DFT results

crystal  space group  system  theory  isotropic ¹³C hyperfine coupling constant [MHz]  b(¹³C) (where A∥ = a + 2b) [MHz]  spin density integrated over the atom's Voronoi cell [electrons]  atomic s spin population ρ_s (PAW sphere) [electrons]  local p-channel spin population (PAW-sphere projection) [electrons]
4H-SiC  P63mc, no. 186  Al substituting for Si adjacent to the C self-interstitial, 4H polytype, charge 0, spin 1/2, on the quasi-cubic site of Si, about Cs symmetry, nucleus: C with 3 Si at 1.85 to 1.86 Å and 1 Al at 1.94 Å, 2.84 Å from the atom with the most spin, mean of 2 alike  HSE06  12.1  1.32  0.012  0.002  0.005